DFT results

strontium hexafluorotitanate (space group P4<sub>2</sub>/mcm) / r2SCAN / formation energy: -3.93 eV/atom
Co<sub>2</sub>RhSb<sub>3</sub> (space group Pmn2<sub>1</sub>) / r2SCAN+rVV10 / formation energy: -0.19 eV/atom
NiAs2O6 (space group P-31m) / r2SCAN+U / formation energy: -1.42 eV/atom
Pd<sub>3</sub>S<sub>8</sub> (space group R-3) / r2SCAN / formation energy: -0.23 eV/atom
rhenium dinitride (space group C2/m) / r2SCAN / formation energy: 0.06 eV/atom
murdochite (PbCu<sub>6</sub>O<sub>8</sub>) / r2SCAN / formation energy: -0.80 eV/atom
K<sub>5</sub>Ti<sub>6</sub>Te<sub>12</sub> (space group Pm) / r2SCAN+rVV10 / formation energy: -1.01 eV/atom
Cu<sub>2</sub>ZrO<sub>5</sub> (space group P2<sub>1</sub>/c) / r2SCAN / formation energy: -1.70 eV/atom
AgSiTe2 (space group P-1) / r2SCAN+rVV10 / formation energy: -0.08 eV/atom
FrRb<sub>2</sub>As (space group Fm-3m) / r2SCAN / formation energy: -0.36 eV/atom
Tl<sub>2</sub>WO<sub>6</sub> (space group P2/c) / r2SCAN / formation energy: -1.47 eV/atom
PtSnS<sub>2</sub> (space group Pc) / r2SCAN+rVV10 / formation energy: -0.55 eV/atom
CaVSiO<sub>4</sub>F (space group C2/c) / r2SCAN+U / formation energy: -3.21 eV/atom
Ga<sub>2</sub>Ge<sub>3</sub>N<sub>4</sub> (space group P1) / r2SCAN / formation energy: -0.29 eV/atom
GaSiSb (space group R-3m) / r2SCAN+rVV10 / formation energy: 0.02 eV/atom
Fe<sub>2</sub>AsP (space group P2<sub>1</sub>/m) / PBEsol / formation energy: -0.51 eV/atom
CaThNb<sub>2</sub>O<sub>8</sub> (space group C2) / r2SCAN / formation energy: -3.39 eV/atom
ScSb<sub>3</sub>S<sub>6</sub> (space group C2/m) / r2SCAN+rVV10 / formation energy: -0.79 eV/atom
MoCoPd<sub>3</sub>P<sub>5</sub> (space group P1) / r2SCAN+rVV10 / formation energy: -0.41 eV/atom
CoInIrS<sub>4</sub> (space group P2/c) / r2SCAN+rVV10 / formation energy: -0.57 eV/atom
RaRhCuH6 (space group I4/mcm) / r2SCAN / formation energy: -0.30 eV/atom
NiPd<sub>2</sub>Ag<sub>2</sub> (space group R-3m) / r2SCAN / formation energy: 0.00 eV/atom
Sc<sub>3</sub>Se<sub>3</sub>S (space group P-1) / r2SCAN+rVV10 / formation energy: -2.04 eV/atom
Cr<sub>4</sub>Si<sub>3</sub> (space group Pna2<sub>1</sub>) / r2SCAN / formation energy: -0.19 eV/atom
InTiWN<sub>2</sub> (space group Amm2) / r2SCAN / formation energy: -0.91 eV/atom
boron oxide (space group P3<sub>2</sub>) / r2SCANh / formation energy: -2.54 eV/atom; vs expt.: B2O3 (α (hexagonal), P3121): formation enthalpy -1272.8 kJ/mol (single crystal)
SrTa<sub>3</sub>O<sub>4</sub> (space group C2/m) / r2SCAN / formation energy: -2.51 eV/atom
Ti3RuGa2Ge3 (space group P1) / r2SCAN / formation energy: -0.55 eV/atom
triclinic InFeMg3N4 (space group P-1) / r2SCAN / formation energy: -0.55 eV/atom
MoFe<sub>3</sub>Al<sub>6</sub>Si<sub>2</sub> (space group R-3m) / r2SCAN / formation energy: -0.19 eV/atom
Co2CrGa (space group Fm-3m) / r2SCAN / formation energy: -0.06 eV/atom
In<sub>2</sub>CrO<sub>5</sub> (space group Pnma) / r2SCAN+U / formation energy: -1.95 eV/atom